Ir(111)-(2×2) with 0.25 ML of O in fcc sites, C atom (bonded to 3 H and C) of intact adsorbed HNEtMe, coverage 0.98 per nm²
functional: r2SCAN on r2SCAN+rVV10 geometries
remark: the hole is probably overscreened in this small cell
Bader charge of C (with the core hole, counting its charge): -1.11 e
adsorbate's gain of Bader electrons with the core hole (which overstates the charge transfer): 0.30

perovskite SrZrO3 with 1 Sr vacancy and 1 O vacancy in 8 formula units, lowest arrangement found, stress-free, space group Pm, pseudocubic axes a ≤ b ≤ c, single domain at 0 K and fixed strain
functional: DFT-LDA
remark: the same calculation in r2SCAN+rVV10 missed its lab check
mean static permittivity: 27.8
static permittivity along a: 28.1
static permittivity along b: 26.3
static permittivity along c: 29.1

gaseous Co(EtCp)(OH), name: (ethylcyclopentadienyl)(hydroxo)cobalt
functional: G0W0@ωB97X-D3(BJ)//ωB97X-D3(BJ)
remark: not checked against measurements
binding energy of occupied level 1 (counted from the highest, with levels of like energy grouped): 8.1 eV
binding energy of occupied level 2 (counted from the highest, with levels of like energy grouped): 8.3 eV
binding energy of occupied level 3 (counted from the highest, with levels of like energy grouped): 8.9 eV
binding energy of occupied level 4 (counted from the highest, with levels of like energy grouped): 9.0 eV
binding energy of occupied level 5 (counted from the highest, with levels of like energy grouped): 9.2 eV
binding energy of occupied level 6 (counted from the highest, with levels of like energy grouped): 10.0 eV

a-InZnO (In:Zn = 1:5), Zn atom (bonded to 4 O at 1.94 to 2.02 Å) (the higher in coupling of 2 such), defect-free, quenched sample 4
functional: HSE06 on r2SCAN geometries
remark: such values missed their lab check; a learned potential made the glass; the sign means little, as η is near 1
quadrupole coupling C_Q of ⁶⁷Zn: 22.2 MHz

2H-WSe₂, pair made of substitutional Mo on the W site and interstitial H (Mo_W–Hᵢ), 2H polytype, at the measured lattice, charge 0, C2v symmetry, local vibrational mode: the highest of 3
functional: r2SCAN meta-GGA
isotope shift of the harmonic wavenumber (D in place of the defect's H): -386.0 cm-1
harmonic H/D wavenumber ratio (D in place of the defect's H): 1.410

initially bare Si(100), with buckled dimers (p(2×2)), then modified (added H: 6.8 per nm²), recoil ejection of H from the surface, kick along the outward normal to the H atom, which has 1 H-Si bond to the surface and is outermost, 1.18 nm² cell at 0 K
functional: RPBE on r2SCAN geometries
remark: the same calculation in r2SCAN missed its lab check on differences between elements' cohesive energies
frozen-atom removal energy (to take neutral H far away with every atom frozen): 3.35 eV

SiO2 on Si(110), Si dangling bond (backed by three Si, a centre of the Pb family) with added OH near the interface, 0.8 Å into the Si from interface 2
functional: HSE06 hybrid DFT
remark: one site in one model; the site was built around H, so may be tight; a lower structure may be missing; not checked against measurements
passivation reaction energy (negative if exothermic) exchanging atoms with O2 molecules and H2 molecules (Fermi level at mid-gap of Si): -3.89 eV
passivation reaction energy (negative if exothermic) from H2O, releasing 1/2 H2 (Fermi level at mid-gap of Si): -1.28 eV

bare (1̄11) surface of monoclinic HfO₂, C atom (bonded to 3 H and Pt, and to Hf of the surface) of intact adsorbed Pt(MeCp)Me3, coverage 0.76 per nm²
functional: PBEsol ΔSCF on r2SCAN+rVV10 geometries
remark: not checked against measurements
core-level C 1s binding-energy shift (relative to C bonded to 3 H and Pt in gaseous Pt(MeCp)Me3): 0.06 eV

bare monoclinic ZrO2(-111), surface Zr atom (bonded to 6 O and H; 1.4 Å below the adsorbate-free surface's top heavy atom) beside intact adsorbed SiHMe3, coverage 0.75 per nm²
functional: r2SCAN ΔSCF on r2SCAN+rVV10 geometries
remark: its lab check passed, but had no case like this; its calibration, in a metal, may not carry over; at best metastable, as a reacted form is lower; less sure for a transition metal in a compound
core-level Zr 3d5/2 binding energy (from the vacuum level of the adsorbate-free surface, calibrated to one measured line): 186.72 eV

hydroxylated α-cristobalite SiO₂(101) with 4.9 single silanols per nm², reaction O-H* + SbCl3 → O-SbCl2* + HCl (first ligand exchange), 1.63 nm² cell
functional: rev-vdW-DF2//r2SCAN+rVV10
remark: r2SCAN+rVV10 missed its lab check on barriers
activation barrier (largest rise from a minimum to a saddle): 0.56 eV
transition-state energy (relative to the separated reactants): -0.03 eV
reverse barrier (from an intermediate): 0.08 eV
overall barrier (largest rise from any state to a later one, desorption included): 0.87 eV

4H-SiC, pair made of substitutional B on the C site and substitutional Ga on the Si site (B_C–Ga_Si), 4H polytype, charge -1, spin 1/2, on the hexagonal site of Si and the quasi-cubic site of C, about Cs symmetry, nucleus: C with 3 Si at 1.85 Å and 1 Ga at 1.98 Å, 3.31 Å from the atom with the most spin
functional: r2SCAN on HSE06 geometries
net spin on the atom (in its Voronoi cell): 0.036 electrons

aqueous [Sc(C2O4)(OH)(H2O)4], pentagonal bipyramidal, singlet, ligand bound by 2 carboxyl O; ligand, in any protonation state: oxalate
functional: ωB97M-V/SMD//B3LYP-D4 with no outer waters
HOMO energy: -9.802 eV
LUMO energy (may be a diffuse state): 0.486 eV
continuum solvation energy: -371.9 kJ/mol
dipole moment: 30.74 D

freestanding rutile-type TiO₂ (P42/mnm) nanosheet with (110) faces and a thickness of 6 cation layers, 2×1 cell, bare, doped with 1 Zn for Ti and 1 O vacancy per 38 Å² cell, dopants in the outermost cation layer
functional: one-shot HSE06 on r2SCAN+rVV10 orbitals and geometries
remark: not checked against measurements; one-shot gaps come out too wide in this compound; the k-mesh can miss a band edge
electron affinity (face near the dopants): 4.02 eV
electron affinity (far face): 4.40 eV
calculated band gap (counting any surface states): 3.71 eV

α-Al₂O₃ in R3̄c, interstitial Ni (Niᵢ), charge +3, spin 1/2, about Ci symmetry, nucleus: O with 1 Ni at 1.85 Å and 4 Al at 1.92 to 2.20 Å, 1.85 Å from the atom with the most spin, mean of 2 alike
functional: r2SCAN on HSE06 geometries
quadrupole coupling eQVzz/h of ¹⁷O: -4.82 MHz
net spin on the atom (in its Voronoi cell): -0.007 electrons

Zn diffusion in the Ru bulk
functional: RPBE
remark: the same calculation in r2SCAN missed its lab check
energy of the substitutional Zn above the most stable state of Zn there: 0.00 eV
energy of the pair of substitutional Zn and a vacancy on Ru sites above the most stable state of Zn there: 2.39 eV

aqueous cleavage of the Si-Ge bond of SiH2-Ge on an edge of a ten-atom cage cut from silicon and capped with H, as on a (100) face, with Si elsewhere (a cluster model of SiGe) by HF, 3 further explicit waters, etchant at 1 mol/L, an alternative to the lowest path found, associative path
functional: r2SCAN-D4/SMD//B3LYP-D4
remark: this method missed its lab check; ωB97M-V's barriers for Ge and SiGe are far above those from measured etch rates
Gibbs energy barrier at 25 °C (largest rise from the reactants or any minimum reached first): 91.2 kJ/mol

amorphous Ga-Zn oxide (Ga:Zn = 1:1), O atom (bonded to 2 Ga and 1 Zn; 2.59 Å from the defect) at interstitial H (charge -1; as H on metal; nearest metals Zn at 1.6 Å, Zn at 1.6 Å, Ga at 2.7 Å, Ga at 3.0 Å and Ga at 3.4 Å)
functional: r2SCAN meta-GGA
remark: not checked against measurements; a learned potential made the glass; usually not the lowest form at this charge; includes a lasting rearrangement of the glass; without the cell's charged background, about 0.2 eV higher per unit of positive charge; with the core hole its sign may differ
initial-state O 1s binding-energy shift (relative to its element's mean in the defect-free film): -0.01 eV
initial-state O 1s binding-energy shift (relative to the same atom without the defect): -0.12 eV

the reaction Ni(CH2CHCH2)(Cp)* → Ni(Cp)* + CH2CHCH2* on Ni/Si-terminated NiSi(111) precovered with 7.8 Ni per nm², 1.16 nm² cell
functional: RPBE//rev-vdW-DF2
remark: an adsorbed state may be short-lived; the barrier may be far too high, as the top wasn't joined to the reactant; a lower path, on which other bonds change too, may exist; no saddle, as the path falls straight to the products; the top lies below the separated reactants or products
energy of the proposed path's top above the adsorbed reactant: -0.02 eV

beta-Si₃N₄ in P6₃/m, substitutional Rh on the Si site (Rh_Si), charge -2, spin 3/2, about Cs symmetry, nucleus: N with 3 Si at 1.74 to 1.76 Å, 2.95 Å from the atom with the most spin
functional: PBEsol on HSE06 geometries
isotropic ¹⁴N hyperfine coupling a: 3.94 MHz
axial ¹⁴N hyperfine coupling b (A∥ = a + 2b): 0.85 MHz
quadrupole coupling eQVzz/h of ¹⁴N: -2.11 MHz
net spin on the atom (in its Voronoi cell): 0.053 electrons

1T-HfS2 in P-3m1, Ni on Hf's site
functional: r2SCAN+rVV10 with HSE06 band edges
remark: a charge may not be stable; this method missed its lab check on levels
zero phonon line (hole capture at charge -2): 0.94 eV
relaxation energy (hole capture at charge -2): 0.54 eV
mean phonon energy (hole capture at charge -2): 22 meV
lower bound on the Huang Rhys factor (hole capture at charge -2): 24.2
classical barrier to nonradiative capture (hole capture at charge -2): 0.07 eV

H-terminated Ge(110) (apart from the reaction site), band of the Ge-H stretch of GeH bonded to three Ge (one mode per cell) beside the reacting site before the step AsH3(g) → AsH2* + H* (at two bonded surface atoms (bare Ge and bare Ge)), 1.4 nm² cell
functional: DFT (PBEsol)
harmonic wavenumber: 1958 cm-1

polar orthorhombic (Pca21) HfO₂ with La on 3.12% of the cation sites and H on 1.56% of the anion sites, stress-free, one quasi-random Hf31LaO63H cell, uniform polarization reversal through the tetragonal structure
functional: HSE06 on r2SCAN+rVV10 geometries
remark: not checked against measurements
switching barrier: 79.6 meV per formula unit

hexagonal BN, pair made of substitutional C on the B site and substitutional C on the N site (C_B–C_N), at the measured lattice, charge +1, spin 1/2, about C2v symmetry, nucleus: N with 3 B at 1.43 to 1.46 Å, 2.57 Å from the atom with the most spin, mean of 2 alike
functional: r2SCAN on HSE06 geometries
remark: in a test radical the isotropic part was over 25% off the all-electron value
isotropic ¹⁴N hyperfine coupling a: 1.58 MHz
axial ¹⁴N hyperfine coupling b (A∥ = a + 2b): 1.57 MHz

the reaction cyclo[CH(SiI3)CHCHCHCH]* → (Cp)* + SiI3* on Si-terminated hexagonal MoSi2(10-11)
functional: r2SCAN+rVV10//rev-vdW-DF2
remark: the same calculation in rev-vdW-DF2 missed its lab check
activation barrier from the adsorbed reactant: 1.49 eV
energy of the transition state relative to the gas-phase reactant: -0.28 eV